gaseous PH(NHMe)2, name: bis(methylamino)phosphine | binary-encounter-Bethe (BEB) theory on G0W0 levels//ωB97X-D3(BJ) (remark: not checked against measurements) | total electron impact ionisation cross-section at 10 eV 0.311 Å² | total electron impact ionisation cross-section at 12 eV 1.22 Å² | total electron impact ionisation cross-section at 15 eV 2.73 Å² | total electron impact ionisation cross-section at 20 eV 6.11 Å² | total electron impact ionisation cross-section at 30 eV 11.0 Å² | total electron impact ionisation cross-section at 50 eV 14.9 Å²
gaseous WOI2, name: diiodooxotungsten | binary-encounter-Bethe (BEB) theory on G0W0 levels//ωB97X-D3(BJ) (remark: not checked against measurements) | total electron impact ionisation cross-section at 10 eV 0.203 Å² | total electron impact ionisation cross-section at 12 eV 1.59 Å² | total electron impact ionisation cross-section at 15 eV 4.66 Å² | total electron impact ionisation cross-section at 20 eV 8.96 Å² | total electron impact ionisation cross-section at 30 eV 13.9 Å² | total electron impact ionisation cross-section at 50 eV 16.9 Å²
gaseous Pt(C2Me2)(CO)2, name: (2-butyne)dicarbonylplatinum | binary-encounter-Bethe (BEB) theory on Hartree-Fock orbitals with an ωB97M-V threshold (remark: not checked against measurements) | total electron impact ionisation cross-section at 10 eV 0.315 Å² | total electron impact ionisation cross-section at 12 eV 1.16 Å² | total electron impact ionisation cross-section at 15 eV 2.89 Å² | total electron impact ionisation cross-section at 20 eV 6.58 Å² | total electron impact ionisation cross-section at 30 eV 12.9 Å² | total electron impact ionisation cross-section at 50 eV 18.5 Å²
gaseous GaCpMe2, name: (cyclopentadienyl)dimethylgallium | binary-encounter-Bethe (BEB) theory on G0W0 levels//ωB97X-D3(BJ) (remark: not checked against measurements) | total electron impact ionisation cross-section at 10 eV 0.612 Å² | total electron impact ionisation cross-section at 12 eV 1.67 Å² | total electron impact ionisation cross-section at 15 eV 4.07 Å² | total electron impact ionisation cross-section at 20 eV 8.98 Å² | total electron impact ionisation cross-section at 30 eV 15.9 Å² | total electron impact ionisation cross-section at 50 eV 21.3 Å²
gaseous Y(iPr)Cl2, name: dichloro(isopropyl)yttrium | binary-encounter-Bethe (BEB) theory on G0W0 levels//ωB97X-D3(BJ) (remark: not checked against measurements) | total electron impact ionisation cross-section at 10 eV 0.274 Å² | total electron impact ionisation cross-section at 12 eV 1.03 Å² | total electron impact ionisation cross-section at 15 eV 3.88 Å² | total electron impact ionisation cross-section at 20 eV 8.75 Å² | total electron impact ionisation cross-section at 30 eV 15.1 Å² | total electron impact ionisation cross-section at 50 eV 20.0 Å²
gaseous SiMe(OH), name: hydroxo(methyl)silicon | binary-encounter-Bethe (BEB) theory on G0W0 levels//ωB97X-D3(BJ) (remark: not checked against measurements) | total electron impact ionisation cross-section at 10 eV 0.305 Å² | total electron impact ionisation cross-section at 12 eV 0.751 Å² | total electron impact ionisation cross-section at 15 eV 1.65 Å² | total electron impact ionisation cross-section at 20 eV 3.66 Å² | total electron impact ionisation cross-section at 30 eV 6.36 Å² | total electron impact ionisation cross-section at 50 eV 8.41 Å²
gaseous Sn(allyl)Cl3, name: (allyl)trichlorotin | binary-encounter-Bethe (BEB) theory on G0W0 levels//ωB97X-D3(BJ) (remark: not checked against measurements) | total electron impact ionisation cross-section at 10 eV 0.00757 Å² | total electron impact ionisation cross-section at 12 eV 0.345 Å² | total electron impact ionisation cross-section at 15 eV 2.97 Å² | total electron impact ionisation cross-section at 20 eV 8.13 Å² | total electron impact ionisation cross-section at 30 eV 15.2 Å² | total electron impact ionisation cross-section at 50 eV 20.6 Å²
gaseous BCl2(NC4H8), name: dichloro(pyrrolidino)borane | binary-encounter-Bethe (BEB) theory on Hartree-Fock orbitals with an ωB97M-V threshold (remark: not checked against measurements) | total electron impact ionisation cross-section at 10 eV 0.102 Å² | total electron impact ionisation cross-section at 12 eV 0.402 Å² | total electron impact ionisation cross-section at 15 eV 1.96 Å² | total electron impact ionisation cross-section at 20 eV 6.07 Å² | total electron impact ionisation cross-section at 30 eV 12.3 Å² | total electron impact ionisation cross-section at 50 eV 17.8 Å²
gaseous InHF, name: fluorohydridoindium | binary-encounter-Bethe (BEB) theory on G0W0 levels//ωB97X-D3(BJ) (remark: not checked against measurements) | total electron impact ionisation cross-section at 10 eV 0.124 Å² | total electron impact ionisation cross-section at 12 eV 0.335 Å² | total electron impact ionisation cross-section at 15 eV 0.919 Å² | total electron impact ionisation cross-section at 20 eV 2.07 Å² | total electron impact ionisation cross-section at 30 eV 3.65 Å² | total electron impact ionisation cross-section at 50 eV 5.31 Å²
gaseous Se(OMe)2, name: dimethoxoselenium | binary-encounter-Bethe (BEB) theory on G0W0 levels//ωB97X-D3(BJ) (remark: not checked against measurements) | total electron impact ionisation cross-section at 10 eV 0.252 Å² | total electron impact ionisation cross-section at 12 eV 0.803 Å² | total electron impact ionisation cross-section at 15 eV 2.08 Å² | total electron impact ionisation cross-section at 20 eV 4.88 Å² | total electron impact ionisation cross-section at 30 eV 9.13 Å² | total electron impact ionisation cross-section at 50 eV 12.8 Å²
gaseous Zr(SMe)4, name: tetrakis(methanethiolato)zirconium | binary-encounter-Bethe (BEB) theory on G0W0 levels//ωB97X-D3(BJ) (remark: not checked against measurements) | total electron impact ionisation cross-section at 10 eV 0.705 Å² | total electron impact ionisation cross-section at 12 eV 3.51 Å² | total electron impact ionisation cross-section at 15 eV 8.15 Å² | total electron impact ionisation cross-section at 20 eV 16.2 Å² | total electron impact ionisation cross-section at 30 eV 26.7 Å² | total electron impact ionisation cross-section at 50 eV 33.7 Å²
gaseous B(SH)2, name: bis(sulfanyl)boron | binary-encounter-Bethe (BEB) theory on G0W0 levels//ωB97X-D3(BJ) (remark: not checked against measurements) | total electron impact ionisation cross-section at 10 eV 0.214 Å² | total electron impact ionisation cross-section at 12 eV 0.833 Å² | total electron impact ionisation cross-section at 15 eV 2.34 Å² | total electron impact ionisation cross-section at 20 eV 4.94 Å² | total electron impact ionisation cross-section at 30 eV 8.20 Å² | total electron impact ionisation cross-section at 50 eV 10.3 Å²
gaseous NiCl2(tmeda), name: dichloro(tetramethylethylenediamine)nickel | binary-encounter-Bethe (BEB) theory on G0W0 levels//ωB97X-D3(BJ) (remark: not checked against measurements) | total electron impact ionisation cross-section at 10 eV 0.164 Å² | total electron impact ionisation cross-section at 12 eV 1.53 Å² | total electron impact ionisation cross-section at 15 eV 4.51 Å² | total electron impact ionisation cross-section at 20 eV 10.8 Å² | total electron impact ionisation cross-section at 30 eV 20.6 Å² | total electron impact ionisation cross-section at 50 eV 29.3 Å²
gaseous Hf(OMe)4(SMe2), name: (dimethyl sulfide)tetramethoxohafnium | binary-encounter-Bethe (BEB) theory on Hartree-Fock orbitals with an ωB97M-V threshold (remark: not checked against measurements) | total electron impact ionisation cross-section at 10 eV 0.191 Å² | total electron impact ionisation cross-section at 12 eV 0.824 Å² | total electron impact ionisation cross-section at 15 eV 3.30 Å² | total electron impact ionisation cross-section at 20 eV 9.28 Å² | total electron impact ionisation cross-section at 30 eV 19.0 Å² | total electron impact ionisation cross-section at 50 eV 27.6 Å²
gaseous RuH3, name: ruthenium trihydride | binary-encounter-Bethe (BEB) theory on G0W0 levels//ωB97X-D3(BJ) (remark: not checked against measurements) | total electron impact ionisation cross-section at 10 eV 0.172 Å² | total electron impact ionisation cross-section at 12 eV 0.786 Å² | total electron impact ionisation cross-section at 15 eV 2.30 Å² | total electron impact ionisation cross-section at 20 eV 4.30 Å² | total electron impact ionisation cross-section at 30 eV 6.57 Å² | total electron impact ionisation cross-section at 50 eV 8.05 Å²
gaseous Fe(acac)3, name: tris(acetylacetonato)iron | binary-encounter-Bethe (BEB) theory on G0W0 levels//ωB97X-D3(BJ) (remark: not checked against measurements) | total electron impact ionisation cross-section at 10 eV 0.976 Å² | total electron impact ionisation cross-section at 12 eV 2.79 Å² | total electron impact ionisation cross-section at 15 eV 7.24 Å² | total electron impact ionisation cross-section at 20 eV 17.9 Å² | total electron impact ionisation cross-section at 30 eV 33.8 Å² | total electron impact ionisation cross-section at 50 eV 48.0 Å²